Calculated properties

Co guest atoms at the symmetric (10-11)[1-210] tilt boundary of hcp Ru, substitutional solute on the Ru site, 1.52 atoms nm⁻² / GGA-PBEsol (remark: the functionals differ on the solute's moment) / magnetic moment of the Co solute: 0.00 μB